Within PET-MAD, on structures that it relaxed and DFT didn't, the (110) facet of Sr7CuBi2 in Cmc21 (remark: on (110), next to Sr) is found to have a barrier to splitting adsorbed N2 by a learned potential, which relaxed the structures of 0.97 eV, a transition-state energy for splitting N2 by a learned potential, which relaxed the structures of -1.15 eV and an energy of N2's fragments side by side by a learned potential, which relaxed the structures of -2.98 eV.